First-principles data

CuAl2-type Ta2Ni (+1.5% (001) biaxial strain) was studied in PBEsol+DMFT, where its largest lasting moment of a d shell in the paramagnet equals 0.028 μB, its largest instantaneous moment of a d shell equals 1.083 μB and its mass enhancement of the quasiparticles equals 1.055. Within PBEsol+DMFT, TaRhCo4 [F-43m, no. 216] is found to have a largest lasting moment of a d shell in the paramagnet of 0.597 μB, a largest instantaneous moment of a d shell of 1.548 μB and a mass enhancement of the quasiparticles of 1.833.